Simulation summary

crystal  symmetry  system  theory  result
CuGeIn2O6  P-6m2, no. 187  biaxially strained by +2.4% in the (0001) plane  r2SCAN  density of states within about 0.2 eV of the Fermi energy 0.068 states/eV per atom; spin polarisation near the Fermi level -53.70 %; max. atomic spin moment m_s 0.698 μB; E_strained − E_unstrained 8.206 meV atom⁻¹; direction-averaged in-plane stress σ_ip (positive for tension) 4.798 GPa
ordered Sn0.5Ge0.1Si0.4  R3m, no. 160  biaxially strained by -1% in the (11-20) plane  PBEsol  density of states within about 0.2 eV of the Fermi energy 0.177 states/eV per atom; E_strained − E_unstrained 1.488 meV atom⁻¹; direction-averaged in-plane stress σ_ip (positive for tension) -0.958 GPa
AsB4N3  Imm2, no. 44  lattice fixed to that of B4N3P  GFN1-xTB (tight binding)  density of states within about 0.2 eV of the Fermi energy 0.131 states/eV per atom
Cd3GaN  Pm-3m, no. 221  lattice fixed to that of Zn3GaN  r2SCAN+SOC  density of states within about 0.2 eV of the Fermi energy 0.382 states/eV per atom
Ag3Li3Sn2  R3m, no. 160  -  r2SCAN  density of states within about 0.2 eV of the Fermi energy 0.243 states/eV per atom
Ag3AsLi3P  P3m1, no. 156  under uniaxial strain of +1% in the [0001] direction  rSCAN  density of states within about 0.2 eV of the Fermi energy 0.027 states/eV per atom
In3AlN3Sb  Pm  -  vdW-DF2  density of states within about 0.2 eV of the Fermi energy 0.161 states/eV per atom
CoMnNiPb  F-43m, no. 216  -  PBE  density of states within about 0.2 eV of the Fermi energy 0.824 states/eV per atom; mean Fermi velocity ⟨v_F⟩ 3.178 10⁵ m/s; spin polarisation near the Fermi level -42.32 %; max. atomic spin moment m_s 3.462 μB